Computed values

Si on Hf's site next to a vacancy of Hf in monoclinic HfO2 (P21/c) (charge -3, spin 1/2, about C1 symmetry, nucleus: Hf with 7 O at 2.03 to 2.23 Å, 2.11 Å from the atom with the most spin) was studied in HSE06 hybrid DFT (remark: the isotropic part lacks core polarization), where its principal ¹⁷⁷Hf hyperfine value (smallest in size) equals -24.6 MHz, its principal ¹⁷⁷Hf hyperfine value (middle in size) equals -25.1 MHz and its principal ¹⁷⁷Hf hyperfine value (largest in size) equals -26.7 MHz.